First-principles data

petříčekite (copper diselenide), neutral antisite Se on the Cu sublattice (SeCu), calculated in a cell of 24 atoms
functional: DFT-PBEsol
average DOS within approximately ±0.4 eV of the Fermi level: 0.415 states/eV per atom

HfZr in P-6m2
functional: DFT (LDA)
average DOS within approximately ±0.4 eV of the Fermi level: 0.997 states/eV per atom

HfTi2MoN4 in P3m1, #156, Zr atom occupying a Hf lattice site (ZrHf), 1 in every 4 substituted
functional: DFT-PBE
average DOS within approximately ±0.4 eV of the Fermi level: 0.528 states/eV per atom

ordered Sn0.875Ge0.125 in P-43m, #215, P atom occupying a Ge lattice site (PGe), 1 in every 4 substituted
functional: DFT-PBE
average DOS within approximately ±0.4 eV of the Fermi level: 0.156 states/eV per atom